Calculated properties

Formula & Symmetry & Case & Theory & Result \\
\hline
MgC2 (magnesium acetylide) & #136 & - & LDA & calculated lowest direct band-gap energy E_dir 2.646 eV \\
BaMgSr2Te4 & #10 & P2/m order with 46% unlike pairs & HSE06 & volume per atom 36.4 Å³/atom \\